Simulation summary

ωB97X-D3(BJ) gives the gas-phase TS for protolytic formation of WBr2I3 from WBr3I2 and HI with release of HBr (S = 1/2 pathway) a W-Br distance (breaking bond) of 2.66 Å, a W-Br Mayer bond order (breaking bond) of 0.65, a H-I distance (breaking bond) of 1.83 Å, a H-I Mayer bond order (breaking bond) of 0.54, a W-I distance (forming bond) of 2.85 Å and a W-I Mayer bond order (forming bond) of 0.65.